DFT results

Compound  Space group  System  Method  Result
MnPt5  Cmmm  +2% biaxial strain in the (010) plane  DFT (PBEsol)  density of states within about 0.2 eV of the Fermi energy 1.073 states/eV per atom; spin polarization ratio near the Fermi energy 22.60 %; largest local spin magnetic moment μ_spin 3.741 Bohr magnetons; energy relative to the unstrained structure 10.70 meV/atom; mean in-plane stress (negative in compression) 5.495 GPa
MgTaPt2  P4/mmm  -  HISS  density of states within about 0.2 eV of the Fermi energy 0.264 states/eV per atom; average Fermi velocity 8.496 10⁵ m/s